Computed values

With DFT (r2SCAN), we obtain for tetragonal V₅Si₃ an interband imaginary permittivity ε″ at 3 eV of 14 and an interband imaginary permittivity ε″ at 5 eV of 7.8. Calculations on Y₂O₃ (P2₁/m) with hybrid DFT (HSE06) yield a calculated E_gap of 5.22 eV. As measured, Y2O3 (Ia-3) has a band gap of 5.6 eV (approximate value). With r2SCAN+rVV10, we obtain for C₂₀H₁₈N₄NiO₆ (P1̄) a net magnetization of 0.054 T. With DFT (r2SCAN), we obtain for Sr₂Pd₃GaAl₄ (P4̄m2) an unscreened Drude plasma energy of 4.73 eV, a minimum unscreened plasma energy over polarizations of 3.29 eV, a ħω of the lowest plasmon of 12.45 eV, a −ε′/ε″ (633 nm) of 0.77, a percentage of solar radiation absorbed by an opaque slab of 30 % and a daylight transmittance of a 10 nm film of 31 %. With DFT (r2SCAN), we obtain for the 119Sn Mössbauer spectrum of ScNi6Sn6 (P6/mmm) an average Mössbauer isomer shift (IS) referenced to CaSnO₃ or SnO₂ of 1.73 mm/s. With r2SCAN+U+rVV10, we obtain for Li₂CaMnI₆ (R3) a cell volume per atom of 32.8 Å3/atom. With DFT (r2SCAN), we obtain for CaPdAl₃ (P2₁/m) an average QTAIM atomic volume of Ca of 14.7 Å^3, an average QTAIM atomic volume of Pd of 32.5 Å^3 and an average QTAIM atomic volume of Al of 16.4 Å^3. Calculations on BaScP (P4/nmm) with r2SCAN+rVV10 yield a reflectance at 450 nm of 24 %, a reflectance at 550 nm of 27 %, a reflectance at 633 nm of 24 % and a reflectance at 650 nm of 22 %. Calculations on K₃Y₂InS₆ (C2/m) with r2SCAN+rVV10 yield a CBM effective mass of 0.74 m_e. Calculations on VMnRh6 (P4/mmm) with DFT (r2SCAN) yield a V 3d partial density of states at the Fermi level per eV per V atom of 0.92, a Mn 3d partial density of states at the Fermi level per eV per Mn atom of 0.50 and a Rh 4d partial density of states at the Fermi level per eV per Rh atom of 0.80. Calculations on TlBiP₂S₆ (P2₁) with DFT (r2SCAN) yield a C11 of 37.0 GPa, a C12 of 10.4 GPa, a C13 of 14.3 GPa, a C22 of 21.0 GPa, a C23 of 15.0 GPa and a C33 of 30.7 GPa. With r2SCAN+rVV10, we obtain for Y₃PoI₇ (P3m1) an average net Bader charge per Y atom of 1.92 e, an average net Bader charge per Po atom of -1.05 e and an average net Bader charge per I atom of -0.67 e. With DFT (r2SCAN), we obtain for Co2CrGe (Fm-3m) an elastic shear modulus of 98.7 GPa, a Young's modulus (Y) of 258 GPa, a Poisson coefficient of 0.31, a ρ of 8.75 g/cc, a bulk modulus of 222 GPa and an AU of 1.7. Calculations on BiPdS (P2₁3) with DFT (r2SCAN) yield a Bi-site Vzz of 67.1 ×10²¹ V/m², an EFG asymmetry parameter η at the Bi site of 0.00, a Bi quadrupolar coupling magnitude of 685 MHz, a Bi NQR frequency ν_NQR (highest line) of 114 MHz, a S-site Vzz of 2.52 ×10²¹ V/m² and an EFG asymmetry parameter η at the S site of 0.00. With DFT (r2SCAN), we obtain for Ca₂CuIrO₆ (P1̄) an elastic shear modulus of 46.0 GPa, a Young's modulus (Y) of 123 GPa, a Poisson coefficient of 0.33, a ρ of 6.17 g/cc, a bulk modulus of 109 GPa and an AU of 2.0. Calculations on BaAlSiF (P4/nmm) with DFT (r2SCAN) yield an elastic shear modulus of 30.9 GPa, a Young's modulus (Y) of 78.1 GPa, a Poisson coefficient of 0.26, a ρ of 4.02 g/cc, a bulk modulus of 54.5 GPa and an AU of 0.23. With r2SCAN+rVV10, we obtain for wurtzite-stannite Ag₂HgSnSe₄ an optical dielectric constant (real part, 633 nm) of 9.1 and an absorptive part ε2 of the complex permittivity for 633 nm light of 3.7. Calculations on PdSi₃P₂ (P1) with DFT (r2SCAN) yield a conduction-band effective mass at 9° from [11̄1̄] of 0.11 m_e, a conduction-band effective mass at 13° from [101] of 0.21 m_e and a conduction-band effective mass at 12° from [110] of 1.4 m_e. With hybrid DFT (HSE06), we obtain for Cu₂CdSnTe₃S (Cm) a calculated minimum direct band gap of 0.73 eV, a calculated band gap in the presence of spin-orbit coupling of 0.59 eV and a calculated Eg^dir (with SOC) of 0.60 eV. Calculations on Rb₃Tm₃ThTe₈ (R3̄m) with r2SCAN+rVV10 yield a cell volume per atom of 38.3 Å3/atom. With DFT (r2SCAN), we obtain for LiNdGe₂ (Pnma) a ⟨ε2^inter⟩ (800–2500 nm) of 19. Calculations on Y₆BiSb₂As₃ (C2/m) with r2SCAN+rVV10 yield a density of states at the Fermi level of 0.12 per eV per atom. Calculations on BaHoCo₄O₇ (Cmc2₁) with r2SCAN+U yield a cell volume per atom of 13.6 Å3/atom. With DFT (r2SCAN), we obtain for Ni₂Cu₃Ga (Cmcm) a Ni 3d partial density of states at the Fermi level per eV per Ni atom of 0.57, a Cu 3d partial density of states at the Fermi level per eV per Cu atom of 0.14, a Ga 4s partial density of states at the Fermi level per eV per Ga atom of 0.044 and a Ga 4p partial density of states at the Fermi level per eV per Ga atom of 0.34.